Computed values

Within r2SCAN+rVV10, monoclinic AgCl₄OTa in C2, #5 is found to have a magnetic moment per atom of 0.00 μB/atom. orthorhombic Cu₂S₄TaTl in Ama2, #40 was studied in r2SCAN+rVV10, averaged at 300 K, where its average effective mass of holes equals 1.47 mₑ. trigonal H₆K₃Pt in P-3m1, #164 was studied in r²SCAN, where its ΔE_f equals -0.38 eV/atom. rhombohedral Ag₃B₆IO₁₀ in R3m, #160 was studied in r²SCAN, where its ΔE_f equals -1.98 eV/atom. Within r²SCAN, tetragonal Al₂GaRu₂ in I4/mmm, #139 (wavelength: 633, thickness: 10) is found to have a lowest plasma energy E_p over electric-field directions of 2.43 eV, a ratio of the second-largest to the largest principal plasma energy of 1, an energy width ΔE of the transparent range above the lowest plasmon resonance of 0.00 eV, a reflectance (633 nm) of 43 %, a −ε′/ε″ (633 nm) of 0.00 and a CIE L* of 71. Within r²SCAN, tetragonal AlGeHoO in P4/nmm, #129 is found to have a density of 6.68 g/cm^3 and a decomposition energy (negative if stable) of 65 meV atom⁻¹. Within r²SCAN, RbGeCl3 in P213 is found to have a magnetic moment per atom of 0.00 μB/atom. rhombohedral Cd₂I₃SbSe₂ in R3m, #160 was studied in r2SCAN, of the electrons alone, at long wavelengths, where its optical refractive index equals 2.832 and its birefringence equals 0.877.